First-principles data

We ran GGA-PBE on Co₄Zr₄Sb₃As (P-43m, No. 215) and found that its density is 7.853 g/cm³, its mean distance to the nearest neighbour is 2.602 Å, its lattice constant a is 6.038 Å and its mean distance from the As site to its 4 nearest neighbours is 2.577 Å.

We ran GGA-PBE on NaCaAlAs2 (Pmmm) and found that its density is 2.723 g/cm³, its mean distance to the nearest neighbour is 2.783 Å, its lattice constant a is 4.415 Å, its lattice constant b is 5.089 Å, its lattice constant c is 6.511 Å and its mean distance from the Na site to its 4 nearest neighbours is 2.827 Å.

When rock-salt zirconium nitride (Fm-3m, No. 225) ((001) biaxial strain, ε = +1.5%) is calculated with GGA-PBE, the density is 7.042 g/cm³, the mean distance to the nearest neighbour is 2.282 Å, the shortest distance from Zr to its first shell of neighbours is 2.282 Å, the longest distance from Zr to its first shell of neighbours is 2.332 Å and the strain normal to the (001) plane is -0.642 %. Measurements on unstrained ZrN (cubic, Fm-3m) find a density of 7.32 g/cm³ (293 K).

When TaK₂SbO₆ (Fm-3m, No. 225) is calculated with GGA-PBE, the density is 6.095 g/cm³, the mean distance to the nearest neighbour is 2.173 Å, the lattice constant a is 8.040 Å and the mean distance from the K site to its 3 nearest neighbours is 2.843 Å.

When Ni₂CoSi (Fm-3m, No. 225) is calculated with GGA-PBEsol, the density is 8.086 g/cm³, the mean distance to the nearest neighbour is 2.389 Å, the lattice constant a is 5.517 Å and the mean distance from the Co site to its 8 nearest neighbours is 2.389 Å.

We ran GGA-PBE on cubic Na3SbSe4 (I-43m) (+1.2% biaxial strain in the (001) plane) and found that its density is 3.848 g/cm³, its mean distance to the nearest neighbour is 2.744 Å, its shortest distance from Sb to its first shell of neighbours is 2.521 Å, its longest distance from Sb to its first shell of neighbours is 2.521 Å and its strain normal to the (001) plane is -0.963 %.

When Al₄Mg (I4/mmm, No. 139) is calculated with GGA-PBE, the density is 2.496 g/cm³, the mean distance to the nearest neighbour is 2.867 Å, the lattice constant a is 2.928 Å, the lattice constant c is 20.52 Å and the mean distance from the Mg site to its 12 nearest neighbours is 2.980 Å.

We ran GGA-PBE on ZrSi₂Ge₃ (I-4m2, No. 119) and found that its density is 4.149 g/cm³, its mean distance to the nearest neighbour is 2.474 Å, its lattice constant a is 4.007 Å, its lattice constant c is 18.21 Å and its mean distance from the Zr site to its 4 nearest neighbours is 2.679 Å.

When Na2CuBiF6 (P4/mmm) is calculated with GGA-PBEsol, the density is 4.115 g/cm³, the mean distance to the nearest neighbour is 2.284 Å, the lattice constant a is 4.394 Å, the lattice constant c is 9.038 Å and the mean distance from the Na site to its 4 nearest neighbours is 2.578 Å.

When Sn₂GeSi₃P₈ (Pm, No. 6) is calculated with GGA-PBEsol, the density is 3.215 g/cm³, the mean distance to the nearest neighbour is 2.285 Å, the lattice constant a is 10.05 Å, the lattice constant b is 3.669 Å, the lattice constant c is 10.16 Å and the β of the conventional cell is 117.7 °.

When Mo₄HfCN₄ (Imm2, No. 44) is calculated with GGA-PBEsol, the density is 10.02 g/cm³, the mean distance to the nearest neighbour is 2.134 Å, the lattice constant a is 3.021 Å, the lattice constant b is 4.228 Å, the lattice constant c is 16.36 Å and the mean distance from the Mo site to its 6 nearest neighbours is 2.216 Å.

We ran GGA-PBEsol on Pd3Co3GeSi2 (P-6) and found that its density is 9.142 g/cm³, its mean distance to the nearest neighbour is 2.358 Å, its lattice constant a is 6.042 Å, its lattice constant c is 3.590 Å and its mean distance from the Co site to its 4 nearest neighbours is 2.327 Å.

We ran GGA-PBEsol on Sn₂Co₃Se₂ (R-3m, No. 166) and found that its density is 8.472 g/cm³, its mean distance to the nearest neighbour is 2.383 Å, its lattice constant a is 5.346 Å, its lattice constant c is 13.60 Å and its mean distance from the Se site to its 3 nearest neighbours is 2.253 Å.

We ran GGA-PBE on CrFePt3Ni3 (P-4m2) and found that its density is 13.69 g/cm³, its mean distance to the nearest neighbour is 2.602 Å, its lattice constant a is 3.742 Å, its lattice constant c is 7.529 Å and its mean distance from the Cr site to its 12 nearest neighbours is 2.696 Å.

We ran GGA-PBEsol on CaCu5-type Cu₅La and found that its density is 8.290 g/cm³, its mean distance to the nearest neighbour is 2.581 Å, its lattice constant a is 5.099 Å, its lattice constant c is 4.063 Å and its mean distance from the Cu site to its first shell of neighbours is 2.522 Å. Experimentally, it has a = 5.186, c = 4.11 Å (D2d).

We ran GGA-PBE on Pb₄AsTe₂Br (P1, No. 1) (P1-ordered) and found that its density is 7.613 g/cm³, its mean distance to the nearest neighbour is 3.080 Å, its lattice constant a is 7.895 Å, its lattice constant b is 9.132 Å and its lattice constant c is 9.181 Å.